First-principles data

Within PBEsol, a neutral Cu-site vacancy (site 1 of 4) in In3Cu8Hf [P3m1] (36-atom supercell, elemental reference states) is found to have a defect formation energy of 1.18 eV. Within HSE06, a neutral Se-on-S antisite (site 2 of 3) in W2Ta2S3Se5 [P3m1] (36-atom supercell, elemental reference states) (remark: doubtful: it includes the strain energy of another functional's geometry) is found to have a defect formation energy of 0.28 eV. A neutral Se-on-Pb antisite (next to 2 S and 4 Se) in Pb5MgS2Se4 [P-1] (36-atom supercell, elemental reference states) was studied in PBEsol, where its defect formation energy equals 1.97 eV. Within vdW-DF-C09, a neutral Au-site vacancy in Al3Au2IrZrHf2 [Amm2] (36-atom supercell, elemental reference states) (remark: doubtful: it includes the strain energy of another functional's geometry) is found to have a defect formation energy of 3.34 eV. Within SevenNet-0 (machine-learned potential), the neutral Mg self-interstitial in Zn4Mg6Ba [P-6m2] (33-atom supercell, elemental reference states) is found to have a defect formation energy of 1.34 eV. A neutral Ir vacancy (next to 8 Ir and 4 Ni) in RuIr6Ni [P4/mmm] (32-atom cell, from the pure elements) was studied in PBEsol (remark: doubtful), where its defect formation energy equals 2.51 eV. Within HSE06, a neutral Cd-on-Zn antisite (site 1 of 2) in CdHg3Zn2S6 [Cm] (36-atom cell, from the pure elements) (remark: doubtful: it includes the strain energy of another functional's geometry) is found to have a defect formation energy of 0.34 eV. A neutral C vacancy in V4AuAlC2 [P-6m2] (32-atom cell, from the pure elements) was studied in HSE06 (remark: doubtful: it includes the strain energy of another functional's geometry), where its defect formation energy equals 3.14 eV. A neutral Te-on-Se antisite in TeSe2 [C2] (24-atom cell, Te-rich) was studied in HSE06+D3(BJ) (remark: doubtful: it includes the strain energy of another functional's geometry), where its defect formation energy equals -0.01 eV. Within HSE06, a neutral Se-site vacancy (6-fold site) in lanthanum(III) selenide (La2Se3) [P21/m] (30-atom supercell, Se-rich conditions) (remark: doubtful: it includes the strain energy of another functional's geometry) is found to have a defect formation energy of 3.37 eV. The neutral Ag self-interstitial in RuAgKCl6 [P312] (27-atom supercell, elemental reference states) was studied in MACE-MPA-0 (machine-learned potential), where its defect formation energy equals -0.51 eV. Within SevenNet-0 (machine-learned potential), a neutral Al-on-Cu antisite (site 3 of 3) in AlCu4Ca2Ge3 [P-4m2] (30-atom supercell, elemental reference states) is found to have a defect formation energy of 0.17 eV. Within PBEsol, a neutral Sr vacancy in Sr2PtH6 [Cmce] (36-atom cell, from the pure elements) (remark: doubtful: it relaxed to a cell whose proportions differ from the given one's by over 8%) is found to have a defect formation energy of 6.35 eV. Within PBEsol, a neutral I vacancy in Tl2SeI4 [I4/mmm] (28-atom cell, from the pure elements) is found to have a defect formation energy of 1.59 eV. A neutral Mo-site vacancy (site 1 of 3) in Mo3WS2Te6 [Pm] (24-atom supercell, elemental reference states) was studied in SevenNet-0 (machine-learned potential) (remark: doubtful: it includes the strain energy of another functional's geometry), where its defect formation energy equals 1.60 eV. Within r2SCAN, a neutral Al-site vacancy (site 4 of 7) in Al11NbTi4 [P4mm] (64-atom supercell, elemental reference states) is found to have a defect formation energy of 2.54 eV.